DFT results

Calculations on a Hf atom (bonded to 6 O at 1.99 to 2.17 Å; 2.0 Å from the defect's centre; 3.1 Å into the monoclinic HfO2(010) from the electrode's outer plane) at an O vacancy (4.1 Å into the monoclinic HfO2(010) from the electrode's outer plane) in a stack of metal-insulator-metal stack of monoclinic (010) HfO2 with (001) TiN electrodes and an additional oxygen dose of 7.5 × 10¹⁴ atoms/cm² with LAK ΔSCF on r2SCAN geometries (remark: atoms' shifts narrowly missed their lab check; one small model of the interface; includes a wider rearrangement of the stack; atoms move off their sites; the defect has rebonded away from its first site; a lower structure may be missing; the frozen core made Hf's shifts 21% too large in test molecules) yield a Hf 4f BE shift vs. the same atom without the defect of 0.23 eV. With optB86b-vdW on r2SCAN geometries, we obtain for a Ni_i center in AlTi2C in P63/mmc (remark: not checked against measurements) a heat of solution of Ni from bulk nickel of -0.05 eV.